DFT results

Ti2NbSi6 (C222, #21); r²SCAN; perceptual lightness L*: 75; CIE 1976 a* coordinate: -2; b* value: 1; metric chroma C*ab: 2
RuCuZn3 (Cmcm); r²SCAN; perceptual lightness L*: 76; CIE 1976 a* coordinate: 3; b* value: 2; metric chroma C*ab: 4
La6P5Te (C2/m); r²SCAN+rVV10; perceptual lightness L*: 63; CIE 1976 a* coordinate: 2; b* value: 1; metric chroma C*ab: 2
Zr4Ti3 (P63/m, #176); r²SCAN; perceptual lightness L*: 83; CIE 1976 a* coordinate: 0.00; b* value: 0.00; metric chroma C*ab: 0.00